compound  space group  case  functional  remark  result
HfTi2Fe3Al6  Imm2  -  hybrid DFT (HSE06)  doubtful  hole effective mass m$_{h}$* harmonically averaged over directions 0.546 m_e
AlGa$_{2}$Te$_{3}$  C2/m, monoclinic  +1.2% uniaxial strain along [010]  r2SCAN0  -  calculated minimum direct band gap 2.667 eV
HfMo$_{5}$Nb$_{2}$  I4/mmm, tetragonal  -  r2SCAN+SOC  -  DOS within ~0.2 eV of E$_{F}$ 0.684 states/eV per atom
BaPtTe  P63/mmc  -  PET-OMAD-S (machine-learned potential)  -  bulk modulus B$_{0}$ 63 GPa
Cs$_{5}$FH$_{4}$  R$\bar{3}$m, rhombohedral  -  r2SCAN+D3(BJ)  -  E$_{f}$ -0.82 eV atom⁻¹
MgScNi4  F-43m  -  DFT (r2SCAN)  -  E$_{f}$ -0.39 eV atom⁻¹
Ag$_{2}$K$_{2}$S$_{4}$Th  C2/m, monoclinic  -1.6% uniaxial strain along [100]  SevenNet-0 (machine-learned potential)  -  V/N 25.6 Å^3/atom
CGe$_{2}$Si$_{2}$Sn$_{3}$  Amm2, orthorhombic  -  DFT (LDA)  -  E$_{f}$ 0.52 eV atom⁻¹
LiBa2CuAs2  P-6m2  -  DFT (PBEsol)  -  bulk modulus B$_{0}$ 48 GPa
Mg$_{3}$Si$_{2}$  P4/mbm, tetragonal  -  BEEF-vdW  -  E$_{f}$ -0.02 eV atom⁻¹
CaCl$_{8}$SrZn$_{2}$  I$\bar{4}$, tetragonal  +1.8% shear strain between [001] and [110]  DFT (r2SCAN)  -  lowest optical phonon frequency at Γ (imaginary shown as negative) 63.88 1/cm; average high-frequency dielectric constant 3.071; directionally averaged long-wavelength refractive index 1.752
CeMgSn  I4/mmm, tetragonal  -  hybrid DFT (HSE06)  -  net magnetic moment μ 0.39 Bohr magnetons per atom
AgCuSb  F$\bar{4}$3m, cubic  -3% biaxial strain in the (001) plane  LAK  doubtful  strain energy E$_{s}$ 7.852 meV/atom
Ga$_{2}$SeTe$_{2}$  Imm2, orthorhombic  at 8 GPa  PET-MAD-S 1.6 (machine-learned potential)  -  V/N 25.0 Å^3/atom
AlCuTi  P6$_{3}$/mmc, hexagonal  -  hybrid DFT (HSE06)  -  calculated band gap E$_{g}$ 0.00 eV
NiO$_{3}$Si  R$\bar{3}$, rhombohedral  -1.5% uniaxial strain along [0001]  TASK  -  calculated band gap E$_{g}$ 2.23 eV